formula & symmetry & method & formation energy [eV per atom] \\
\hline
KLiPbO3 & P21/m & r2SCAN & -1.48 \\
silver tetraiodozincate & I$\bar{4}$2m & r2SCAN+rVV10 & -0.43 \\
Zn$_{4}$Pt$_{15}$Pd & P4/mmm & r2SCAN & -0.31 \\
PaOCl & C2/m & r2SCAN+rVV10 & -2.88 \\